HSE06 predicts that a sulfur–niobium defect pair (S_O–Nb_Hf) in baddeleyite-type HfO2 (charge -1, spin 1, on the O site with 3 Hf at a mean 2.08 Å, about C1 symmetry, nucleus: O with 3 Hf at 2.12 to 2.23 Å and 1 Nb at 2.17 Å, 2.17 Å from the atom with the most spin) has a smallest-magnitude principal value of the ¹⁷O hyperfine tensor of -0.03 MHz, a ¹⁷O A-tensor eigenvalue of intermediate magnitude of 3.48 MHz, a principal component of A(¹⁷O) with the largest absolute value of -5.16 MHz and a core-polarization contribution to the ¹⁷O isotropic hyperfine coupling constant of 1.82 MHz.

HSE06 predicts that a vacancy–niobium defect pair (v_O–Nb_Zr) in monoclinic ZrO2 (charge -2, spin 1/2, on the O site with 4 Zr at a mean 2.21 Å, about C1 symmetry, nucleus: O with 3 Zr at 2.04 to 2.17 Å, 3.55 Å from the atom with the most spin) has a smallest-magnitude principal value of the ¹⁷O hyperfine tensor of -4.08 MHz, a ¹⁷O A-tensor eigenvalue of intermediate magnitude of -4.14 MHz, a principal component of A(¹⁷O) with the largest absolute value of -12.5 MHz and a core-polarization contribution to the ¹⁷O isotropic hyperfine coupling constant of 2.16 MHz.